Simulation summary

NbCo4Ag in F-43m by PET-OMat-S (machine-learned potential) → polycrystalline longitudinal elastic wave velocity vl 5.292 km s⁻¹, transverse sound velocity vt of the polycrystalline aggregate 2.743 km s⁻¹, Debye characteristic temperature from elastic data 390.8 K
Cd₃In₂GaP₃Se₃ in Cm by GGA-PBEsol → polycrystalline longitudinal elastic wave velocity vl 4.260 km s⁻¹, transverse sound velocity vt of the polycrystalline aggregate 2.201 km s⁻¹, Debye characteristic temperature from elastic data 249.0 K